When Ni<sub>4</sub>CuAl<sub>3</sub> in P4/mmm, No. 123 is calculated with MS0, the electronic DOS in a window of about ±0.4 eV centered on the Fermi energy is 0.479 states/eV per atom.
When an Al-for-Si substitution (site 4 of 5) in Ta<sub>3</sub>Si<sub>5</sub>C<sub>8</sub> in Pm, No. 6 (on 1 of 10 sublattice sites) is calculated with HSE06, the electronic DOS in a window of about ±0.4 eV centered on the Fermi energy is 0.288 states/eV per atom.
We ran MS-B86bl on a neutral interstitial H atom in Pd<sub>3</sub>AgCu<sub>2</sub> in P4/mmm, No. 123 (24-atom simulation cell) and found that its electronic DOS in a window of about ±0.4 eV centered on the Fermi energy is 0.912 states/eV per atom.
We ran PBEsol on Ca<sub>5</sub>As<sub>3</sub> in P6<sub>3</sub>/mcm, No. 193 and found that its electronic DOS in a window of about ±0.4 eV centered on the Fermi energy is 0.266 states/eV per atom.
We ran r²SCAN+SOC on an Au-for-vanadium substitution (12-fold site) in V<sub>5</sub>Se<sub>4</sub> in I4/m, No. 87 (on 1 of 15 sublattice sites) and found that its electronic DOS in a window of about ±0.4 eV centered on the Fermi energy is 0.777 states/eV per atom.
We ran PBEsol on a Zn-for-Al substitution in In<sub>3</sub>AlAsSb<sub>3</sub> in P3m1, No. 156 (on 1 of 4 sublattice sites) and found that its electronic DOS in a window of about ±0.4 eV centered on the Fermi energy is 0.158 states/eV per atom.
When Sn<sub>5</sub>Ge<sub>4</sub>Si<sub>3</sub> in Cm, No. 8 is calculated with r²SCAN+rVV10+SOC, the electronic DOS in a window of about ±0.4 eV centered on the Fermi energy is 0.126 states/eV per atom.
We ran r²SCAN+D3(BJ)-ATM on O substituting for C (site 3 of 3) in Ti3V3C5N in P4/mmm (1 in 20) (remark: doubtful: the cells may be in different spin or electronic states, so their differences needn't come from the stated change) and found that its electronic DOS in a window of about ±0.4 eV centered on the Fermi energy is 0.410 states/eV per atom, its electron spin polarization in an energy window around E<sub>F</sub> is 11.96 %, its total spin magnetic moment of the cell is 2.919 μ_B and its highest spin magnetic moment among all atomic sites is 1.244 μ_B.